MoSi2 (I4/mmm, #139), C11b crystal, shear plane (013), shear direction [100], cell otherwise free to relax by r²SCAN => length of the most stretched Mo–Si bond at 0% shear strain 2.605 angstrom, length of the most stretched Mo–Si bond at 1.4% shear strain 2.621 angstrom, length of the most stretched Mo–Si bond at 3.5% shear strain 2.648 angstrom, length of the most stretched Mo–Si bond at 7% shear strain 2.698 angstrom, length of the most stretched Mo–Si bond at 10.5% shear strain 2.754 angstrom, length of the most stretched Mo–Si bond at 14% shear strain 2.820 angstrom